DFT results

Formula & Space group & Case & Method & Density ρ [g/cm3] & Cohesive energy (E$_{coh}$) [eV per atom] \\
\hline
ScRh3O6 & P2/c & no spin & r2SCAN & 6.89 & 5.36 \\